Computed values

According to r2SCAN+SOC, Cd$_{3}$GeN (space group Pm$\bar{3}$m) (in the unit cell of Mg$_{3}$GeN) has a near-Fermi-level density of states (DOS, window half-width ≈ 0.2 eV) of 0.362 states/eV per atom. At the DFT (PBEsol) level, KCsBrI (space group R3m) (uniaxial strain ε = -1% along [0001]) shows a V/N of 44.5 Å^3/atom. According to DFT (LDA), Fe$_{5}$Hf (space group F$\bar{4}$3m) (uniaxial strain ε = +2.4% along [110]) has a magnetic moment of 1.72 μB/atom. At the DFT (PBEsol) level, AgLi$_{3}$Cl$_{4}$ (space group I$\bar{4}$2m) shows a wavenumber of the lowest-lying optical phonon at the Brillouin zone centre (negative if imaginary) of 52.83 cm-1, a one-third of the trace of the high-frequency dielectric tensor of 2.883, an isotropically averaged refractive index n(λ → ∞) of 1.698 and a birefringence Δn (n$_{e}$ − n$_{o}$) of -0.005.